DFT results

TiN(111) having a complete layer of O at the next N positions with H on one O in three, as against amorphous HfO2 with 6.7 OH/nm², initial uptake of tetrakis(dimethylamido)hafnium after the inhibitor butylphosphonic acid (100 Pa; a layer with a one-molecule gap in each cell wherever it stays), precursor at 10 Pa by transition-state theory on r2SCAN+rVV10 (no better than guessing on published processes) (remark: this method missed its lab check on sticking probabilities; first steps on ideal surfaces, not a film's selectivity; one patch of a glass that a learned potential made; this approach missed its lab check on selectivity; uptake on HfO2 may be too high; uptake on oxidised TiN is rough) => log10 of the uptake rate on oxidised TiN over that on HfO2 (150 °C) 0.0, log10 of the uptake rate on oxidised TiN over that on HfO2 (250 °C) 0.9